[GW (G0W0@PBE)] In4TeSe2S (P3m1, No. 156): calculated direct band gap = 0.795 eV
[DFT-r2SCAN] ordered Sn0.5Si0.5O2 (Pc, No. 7), uniaxially strained by +3% along [010]: calculated direct band gap = 3.951 eV
[HSE06@PBE] CdInAlO4 (Imma), +3.38% shear strain between [001] and [100]: calculated direct band gap = 2.852 eV
[PBE+SOC] cubic rubidium lead iodide: calculated direct band gap = 0.192 eV